HSE predicts that orthorhombic BaPbPI (Pmm2) (at 1 GPa) has a calculated E_g^dir of 1.231 eV.